{"compound": "silanol-terminated SiO₂(101) in the α-cristobalite structure, α_OH = 4.9 OH/nm² (single silanols only)", "system": "reaction O-GaEt2* + H2O + H2O → O-GaEt(OH)* + C2H6 + H2O (co-reactant's ligand exchange; following O-H* + GaEt3 → O-GaEt2* + C2H6; the grafted Ga is bonded to one O and one OH of the surface), surface cell area 1.63 nm²", "method": "r²SCAN+rVV10", "transition-state interatomic distance of the H–O bond made in the reaction [Å]": 1.00, "transition-state interatomic distance of the H–C bond made in the reaction [Å]": 1.44, "transition-state interatomic distance of the Ga–O bond made in the reaction [Å]": 1.90, "TS bond length of the shorter of the two O–H bonds that are cleaved [Å]": 1.22, "R(O-H) in the transition-state geometry, longer of the two bonds broken [Å]": 1.64, "R(Ga-C) in the transition-state geometry, bond broken [Å]": 2.13}